DFT results

Calculations on a surface Co atom (bonded to 9 Co, and to C and O of the adsorbate; 0.1 Å above the adsorbate-free surface's top heavy atom) beside intact adsorbed butanal on bare (0001)-oriented cobalt surface (adsorbate coverage of 1.19 per nm²) with r2SCAN ΔSCF on r2SCAN+rVV10 geometries (remark: its lab check passed, but had no case like this; its calibration, in a metal, may not carry over; about the mean of a spin-split line) yield a BE(Co 2p3/2) relative to the Fermi edge with single-line experimental calibration of 778.42 eV.
Calculations on a surface Co atom (bonded to 7 Si, and to Br of the adsorbate; 0.5 Å below the adsorbate-free surface's top heavy atom; one of 2 alike) beside intact adsorbed TiBr4 on (111)-oriented CoSi2 with a bare surface ending in the atomic planes Si, Co, Si (adsorbate coverage of 0.91 per nm²) with r2SCAN ΔSCF on r2SCAN+rVV10 geometries (remark: its lab check passed, but had no case like this; partly dissociated, with a bond stretched by over 18%; its calibration, in a metal, may not carry over; at best metastable, as a reacted form is lower) yield a BE(Co 2p3/2) relative to the Fermi edge with single-line experimental calibration of 778.22 eV.